Zr2Hg (I4/mmm) by Meep, on r2SCAN → image contrast of the mask's dense lines 93.0 %, mask-induced best-focus difference between two pitches 12.5 nm
Sr2LaCu4O8 (strontium lanthanum copper oxide) (Cmmm) by Meep, on r2SCAN → image contrast of the mask's dense lines 99.9 %, mask-induced best-focus difference between two pitches 12.7 nm
Fe6Ni5Rh (Cmmm) by Meep, on r2SCAN → image contrast of the mask's dense lines 94.2 %, mask-induced best-focus difference between two pitches 12.5 nm
double perovskite La2CoIrO6 by Meep, on r2SCAN → image contrast of the mask's dense lines 99.9 %, mask-induced best-focus difference between two pitches 15.3 nm
CaNiSn3 intermetallic (I4mm) by Meep, on r2SCAN → image contrast of the mask's dense lines 92.5 %, mask-induced best-focus difference between two pitches 15.2 nm
Pr2Pt2In intermetallic (P4/mbm) by Meep, on r2SCAN → image contrast of the mask's dense lines 93.4 %, mask-induced best-focus difference between two pitches 9.5 nm
ScHfN2 (scandium hafnium nitride) (R-3m) by Meep, on r2SCAN → image contrast of the mask's dense lines 99.9 %, mask-induced best-focus difference between two pitches 11.7 nm
CoPdSn4 intermetallic (P4/mmm) by Meep, on r2SCAN → image contrast of the mask's dense lines 92.4 %, mask-induced best-focus difference between two pitches 13.4 nm
Fe6CoSi (R-3m) by Meep, on r2SCAN → image contrast of the mask's dense lines 96.5 %, mask-induced best-focus difference between two pitches 6.8 nm
HfGaGe (hafnium gallium germanide) (Cmcm) by Meep, on r2SCAN → image contrast of the mask's dense lines 91.8 %, mask-induced best-focus difference between two pitches 10.0 nm
AgNiPd2O6 (silver nickel palladium oxide) (C2/m) by Meep, on r2SCAN with the gap of HSE06 → image contrast of the mask's dense lines 98.2 %, mask-induced best-focus difference between two pitches 5.7 nm
Ba2IrO3 (Immm) by Meep, on r2SCAN → image contrast of the mask's dense lines 100 %, mask-induced best-focus difference between two pitches 13.9 nm
Pt2ZnGa (Fm-3m) by Meep, on r2SCAN+rVV10 → image contrast of the mask's dense lines 98.4 %, mask-induced best-focus difference between two pitches 6.1 nm
Zr3CBi (Cmcm) by Meep, on r2SCAN → image contrast of the mask's dense lines 93.8 %, mask-induced best-focus difference between two pitches 6.6 nm
Sc5MgZn6 (Immm) by Meep, on r2SCAN → image contrast of the mask's dense lines 92.3 %, mask-induced best-focus difference between two pitches 13.3 nm
Y4RhGa3 (Pmm2) by Meep, on r2SCAN → image contrast of the mask's dense lines 93.3 %, mask-induced best-focus difference between two pitches 9.1 nm